amorphous InGaZnO4 (cooled at 3 K/ps), In atom (bonded to 6 O at 2.02 to 2.45 Å), defect-free, quenched sample 7 | HSE06 on r2SCAN geometries (remark: such values missed their lab check, which had only other elements; a learned potential made the glass) | ¹¹⁵In C_Q: 186 MHz